Q: What does DD-PBE0 on HSE06 geometries give for a vacancy–Mn defect pair (V_{N}–Mn_{Ga}) in wurtzite GaN (charge 0, spin 5/2, about Cs symmetry, nucleus: Ga with 4 N at 1.91 to 1.95 Å, 3.16 Å from the atom with the most spin) (remark: the isotropic part lacks core polarization)?
A: The isotropic hf interaction constant a of ⁶⁹Ga is 10.8 MHz and the axial hyperfine coupling constant b of ⁶⁹Ga (with A∥ = a + 2b) is 0.68 MHz.